DFT results

* HgPbTe4Zn2 (space group No. 12): PBEsol ΔHf -0.18 eV per atom
* CrN5Zr4 (space group No. 166): r2SCAN ΔHf -1.72 eV per atom
* AgHfZr (space group No. 107): RPA@PBEsol (remark: doubtful: it includes the strain energy of another functional's geometry) ΔHf -0.12 eV per atom
* F5PbSb (space group No. 9): LDA (remark: doubtful: it includes the strain energy of another functional's geometry) ΔHf -2.50 eV per atom
* TaIr3Al2 (space group P4/mmm): AM05 (remark: doubtful: it includes the strain energy of another functional's geometry) ΔHf -0.84 eV per atom
* AgScTe2 (space group No. 122): vdW-DF3-opt1 ΔHf -0.59 eV per atom
* AgHfMgZr (space group No. 99): r2SCAN ΔHf -0.11 eV per atom
* SnTe3 (space group P4/mmm): HSE06 (remark: doubtful: it includes the strain energy of another functional's geometry) ΔHf -0.05 eV per atom
* K4Na2SbBi (space group P-6m2): WC ΔHf -0.49 eV per atom
* Au2CaSi2 (space group No. 139): RPA@r2SCAN ΔHf -0.39 eV per atom
* CrHfN3Nb (space group No. 12): r2SCAN (remark: not the ground state) ΔHf -1.26 eV per atom
* Nb4Ni3Rh (space group Pmmm): r2SCAN ΔHf -0.22 eV per atom